Simulation summary

| compound | space group | theory | high-frequency dielectric constant used as input to AMSET |
|---|---|---|---|
| ordered CdTe0.25Se0.25S0.5 | I-42m | perturbation theory (r2SCAN) | 6.3 |